Simulation summary

| Crystal | Case | Method | Remark | Length of the newly formed Br-Cu bond in the product [angstrom] |
|---|---|---|---|---|
| CuCl(110) slab | ligand transfer Cl* + HBr → Br* + HCl, which hands Br to a top Cu atom (originally bonded to 3 Cl), periodic surface cell, 1.60 nm² in area | r²SCAN+rVV10 | the whole slab distorted, so it may not be the real surface | 2.36 |